Q: What does DD-r²SCAN + one-dimensional multiphonon theory with HSE06 coupling give for a complex of a magnesium-on-silicon substitution and an interstitial fluorine atom in 4H-silicon carbide (P63mc) (on the quasi-cubic site of Si, net spin 1 μB at charge 0 and 0 μB at charge -1) (remark: the carrier changes its orbital on the way; one vibration describes it poorly; from an extrapolated curve; other routes probably dominate; such values missed their lab check badly, and real capture can be far faster)?
A: The direct multiphonon hole capture cross-section at room temperature, charge state -1 is 8.8e-17 cm².

Q: What does r²SCAN + one-dimensional multiphonon theory with HSE06 coupling give for a manganese-on-indium substitution in bixbyite indium oxide (on the In site with 6 O neighbours at a mean 2.18 Å, net spin 3 μB at charge +1 and 4 μB at charge 0, in a metastable form at charge 0) (remark: one charge would lose its carrier to a band; other routes probably dominate; depends on where the coupling is taken; such values missed their lab check badly, and real capture can be far faster)?
A: The electron capture cross-section σn at room temperature via direct multiphonon emission, defect charge q = +1 before capture is 2.1e-21 cm².

Task: estimate the r²SCAN + one-dimensional multiphonon theory with HSE06 coupling result for a complex of a silicon-on-gallium substitution and a gallium-site vacancy in IGZO (P2/m) (with its cations ordered, net spin 1 μB at charge -1 and 0 μB at charge -2, in a metastable form at charge -1) (remark: one charge is never the lowest (negative U); such values missed their lab check badly, and real capture can be far faster).
Answer: electron capture cross-section σn at room temperature via direct multiphonon emission, defect charge q = -1 before capture 5.6e-19 cm²

Q: What does HSE06 + one-dimensional multiphonon theory give for a complex of a gallium-on-aluminum substitution and an aluminum-site vacancy in 2H-aluminum nitride (net spin 2 μB at charge +1 and 3 μB at charge 0) (remark: may be a broken-symmetry spin state; such values missed their lab check badly, and real capture can be far faster)?
A: The direct multiphonon hole capture cross-section at room temperature, charge state 0 is 3.7e-16 cm², the direct multiphonon hole capture cross-section at 150 K, charge state 0 is 4e-16 cm², the direct multiphonon hole capture cross-section at 450 K, charge state 0 is 4.4e-16 cm², the nonradiative hole capture coefficient at room temperature, direct multiphonon emission, for a centre initially in charge state 0 is 3.5e-09 cm³/s and the Ea(σp) near 300 K, q = 0 before capture is 0.01 eV.

Task: estimate the HSE06 + one-dimensional multiphonon theory result for a complex of a hafnium-on-silicon substitution and a magnesium-on-silicon substitution in β-silicon nitride (P63/m) (net spin 1 μB at charge -1 and 0 μB at charge -2) (remark: from an extrapolated curve; other routes probably dominate; such values missed their lab check badly, and real capture can be far faster).
Answer: direct multiphonon hole capture cross-section at room temperature, charge state -2 4.9e-15 cm², direct multiphonon hole capture cross-section at 150 K, charge state -2 7.2e-15 cm², direct multiphonon hole capture cross-section at 450 K, charge state -2 5.1e-15 cm², nonradiative hole capture coefficient at room temperature, direct multiphonon emission, for a centre initially in charge state -2 5.7e-08 cm³/s and Ea(σp) near 300 K, q = -2 before capture 0.00 eV

Q: What does HSE06 + one-dimensional multiphonon theory give for a complex of a phosphorus-on-germanium substitution and a silicon-site vacancy in zinc blende SiGe (an ordered alloy, net spin 1 μB at charge 0 and 2 μB at charge -1) (remark: the spin is unsure; other routes probably dominate; such values missed their lab check badly, and real capture can be far faster)?
A: The electron capture cross-section σn at room temperature via direct multiphonon emission, defect charge q = 0 before capture is 1.1e-20 cm², the electron capture cross-section σn at 150 K via direct multiphonon emission, defect charge q = 0 before capture is 2.6e-24 cm², the electron capture cross-section σn at 450 K via direct multiphonon emission, defect charge q = 0 before capture is 4.8e-19 cm², the electron trapping coefficient at room temperature via direct multiphonon emission, trap charge state 0 prior to capture is 2.1e-13 cm³/s and the activation energy of the electron capture cross-section near 300 K, charge state 0 is 0.27 eV.

Task: estimate the r²SCAN + one-dimensional multiphonon theory with HSE06 coupling result for an aluminum-on-hafnium substitution in HZO (Pc) (net spin 1 μB at charge 0 and 0 μB at charge -1) (remark: the same atoms are lower as another defect; the host also self-traps holes; from an extrapolated curve; near or past the s-wave limit, so it only shows fast capture; such values missed their lab check badly, and real capture can be far faster).
Answer: direct multiphonon hole capture cross-section at room temperature, charge state -1 8.5e-15 cm²

Task: estimate the HSE06 + one-dimensional multiphonon theory result for interstitial Al in α-Al2O3 (R-3c) (net spin 1 μB at charge 0 and 0 μB at charge -1, in a metastable form at charge 0) (remark: such values missed their lab check badly, and real capture can be far faster).
Answer: electron capture cross-section σn at room temperature via direct multiphonon emission, defect charge q = 0 before capture 2.7e-15 cm², electron capture cross-section σn at 150 K via direct multiphonon emission, defect charge q = 0 before capture 3.8e-15 cm², electron capture cross-section σn at 450 K via direct multiphonon emission, defect charge q = 0 before capture 2.3e-15 cm², electron trapping coefficient at room temperature via direct multiphonon emission, trap charge state 0 prior to capture 5.2e-08 cm³/s and activation energy of the electron capture cross-section near 300 K, charge state 0 -0.01 eV

Q: What does DD-r²SCAN + one-dimensional multiphonon theory with HSE06 coupling give for a complex of a calcium-on-hafnium substitution and an oxygen-site vacancy in monoclinic hafnium oxide (P21/c) (on the O site with 3 Hf neighbours at a mean 2.08 Å, net spin 1 μB at charge +1 and 0 μB at charge 0) (remark: one charge is never the lowest (negative U); the host also self-traps holes; from an extrapolated curve; near or past the s-wave limit, so it only shows fast capture; such values missed their lab check badly, and real capture can be far faster)?
A: The direct multiphonon hole capture cross-section at room temperature, charge state 0 is 5e-14 cm².

Task: estimate the r²SCAN + one-dimensional multiphonon theory with HSE06 coupling result for a complex of an interstitial hydrogen atom and a native nitrogen interstitial in wurtzite gallium nitride (net spin 1 μB at charge +1 and 0 μB at charge 0) (remark: other routes probably dominate; depends on where the coupling is taken; such values missed their lab check badly, and real capture can be far faster).
Answer: electron capture cross-section σn at room temperature via direct multiphonon emission, defect charge q = +1 before capture 1.5e-15 cm²

Q: What does r²SCAN + one-dimensional multiphonon theory with HSE06 coupling give for Ga on Si's site next to Se on Si's site in diamond cubic Si (Fd-3m) (net spin 0 μB at charge +1 and 1 μB at charge 0) (remark: depends on the cell's size; from an extrapolated curve; other routes probably dominate; such values missed their lab check badly, and real capture can be far faster)?
A: The electron capture cross-section σn at room temperature via direct multiphonon emission, defect charge q = +1 before capture is 4.7e-15 cm².

Q: What does DD-r²SCAN + one-dimensional multiphonon theory with HSE06 coupling give for an aluminum-on-arsenic antisite in cubic aluminum arsenide (net spin 0 μB at charge +4 and 1 μB at charge +3) (remark: one charge is never the lowest (negative U); the repulsion is overstated; such values missed their lab check badly, and real capture can be far faster)?
A: The direct multiphonon hole capture cross-section at room temperature, charge state +3 is 1e-19 cm².

Q: What does r²SCAN + one-dimensional multiphonon theory with HSE06 coupling give for the aluminum–vacancy pair in carbon (Fd-3m) (net spin 1 μB at charge 0 and 2 μB at charge -1) (remark: from an extrapolated curve; other routes probably dominate; such values missed their lab check badly, and real capture can be far faster)?
A: The direct multiphonon hole capture cross-section at room temperature, charge state -1 is 2.1e-21 cm².

Task: estimate the r²SCAN + one-dimensional multiphonon theory with HSE06 coupling result for Cr on Si's site in Si2N2O (Cmc21) (net spin 1 μB at charge +1 and 2 μB at charge 0) (remark: such values missed their lab check badly, and real capture can be far faster).
Answer: direct multiphonon hole capture cross-section at room temperature, charge state 0 1.9e-16 cm²

Task: estimate the HSE06 + one-dimensional multiphonon theory result for a gold-on-germanium substitution in rutile germanium dioxide (net spin 0 μB at charge +1 and 1 μB at charge 0, in a metastable form at charge 0) (remark: the carrier changes its orbital on the way; from an extrapolated curve; other routes probably dominate; such values missed their lab check badly, and real capture can be far faster).
Answer: electron capture cross-section σn at room temperature via direct multiphonon emission, defect charge q = +1 before capture 7.7e-16 cm², electron capture cross-section σn at 150 K via direct multiphonon emission, defect charge q = +1 before capture 1.3e-15 cm², electron capture cross-section σn at 450 K via direct multiphonon emission, defect charge q = +1 before capture 6.5e-16 cm², electron trapping coefficient at room temperature via direct multiphonon emission, trap charge state +1 prior to capture 1.7e-08 cm³/s and activation energy of the electron capture cross-section near 300 K, charge state +1 -0.01 eV

Task: estimate the HISS + one-dimensional multiphonon theory with HSE06 coupling result for a complex of an aluminum-on-silicon substitution and an arsenic-on-silicon substitution in α-quartz silica (net spin 1 μB at charge -1 and 0 μB at charge -2) (remark: one charge is never the lowest (negative U); the pair isn't bound at some charges; the repulsion is overstated; such values missed their lab check badly, and real capture can be far faster).
Answer: electron capture cross-section σn at room temperature via direct multiphonon emission, defect charge q = -1 before capture 1.9e-19 cm²

Q: What does DD-r²SCAN + one-dimensional multiphonon theory with HSE06 coupling give for a vanadium-on-gallium substitution in monoclinic gallium oxide (on the Ga site with 6 O neighbours at a mean 2.00 Å, net spin 1 μB at charge +1 and 2 μB at charge 0) (remark: the host also self-traps holes; other routes probably dominate; such values missed their lab check badly, and real capture can be far faster)?
A: The direct multiphonon hole capture cross-section at room temperature, charge state 0 is 6.3e-24 cm².

Task: estimate the r²SCAN + one-dimensional multiphonon theory with HSE06 coupling result for a technetium-on-zinc substitution in zincite (zinc oxide) (net spin 2 μB at charge +3 and 1 μB at charge +2) (remark: the spin is unsure; the repulsion is overstated; such values missed their lab check badly, and real capture can be far faster).
Answer: direct multiphonon hole capture cross-section at room temperature, charge state +2 1.4e-22 cm²

Task: estimate the HISS + one-dimensional multiphonon theory with HSE06 coupling result for a nickel-on-magnesium substitution in rock salt magnesium oxide (net spin 0 μB at charge +2 and 1 μB at charge +1) (remark: a lower electronic state was found; other routes probably dominate; depends on where the coupling is taken; such values missed their lab check badly, and real capture can be far faster).
Answer: direct multiphonon hole capture cross-section at room temperature, charge state +1 6.3e-23 cm²

Task: estimate the DD-r²SCAN + one-dimensional multiphonon theory with HSE06 coupling result for a copper-on-lanthanum substitution in hexagonal lanthanum oxide (P-3m1) (net spin 0 μB at charge 0 and 1 μB at charge -1) (remark: it has rearranged away from the named sites; the host also self-traps holes; other routes probably dominate; such values missed their lab check badly, and real capture can be far faster).
Answer: direct multiphonon hole capture cross-section at room temperature, charge state -1 1.1e-15 cm²

Q: What does r²SCAN + one-dimensional multiphonon theory with HSE06 coupling give for Cd on Sn's site in rutile SnO2 (P42/mnm) (net spin 1 μB at charge -1 and 0 μB at charge -2) (remark: from an extrapolated curve; other routes probably dominate; depends on where the coupling is taken; such values missed their lab check badly, and real capture can be far faster)?
A: The direct multiphonon hole capture cross-section at room temperature, charge state -2 is 8e-20 cm².

Q: What does HISS + one-dimensional multiphonon theory with HSE06 coupling give for an aluminum-on-silicon substitution in zirconium silicate (I41/amd) (net spin 2 μB at charge +1 and 1 μB at charge 0) (remark: the same atoms are lower as another defect; from an extrapolated curve; such values missed their lab check badly, and real capture can be far faster)?
A: The direct multiphonon hole capture cross-section at room temperature, charge state 0 is 1.9e-15 cm².

Q: What does r²SCAN + one-dimensional multiphonon theory with HSE06 coupling give for a palladium-on-zirconium substitution in m-zirconia (net spin 0 μB at charge 0 and 1 μB at charge -1) (remark: from an extrapolated curve; such values missed their lab check badly, and real capture can be far faster)?
A: The electron capture cross-section σn at room temperature via direct multiphonon emission, defect charge q = 0 before capture is 7.7e-19 cm².

Task: estimate the r²SCAN + one-dimensional multiphonon theory with HSE06 coupling result for a nickel-on-titanium substitution in anatase (titanium dioxide) (net spin 1 μB at charge -1 and 2 μB at charge -2) (remark: the carrier changes its orbital on the way; other routes probably dominate; depends on where the coupling is taken; such values missed their lab check badly, and real capture can be far faster).
Answer: electron capture cross-section σn at room temperature via direct multiphonon emission, defect charge q = -1 before capture 8.9e-18 cm²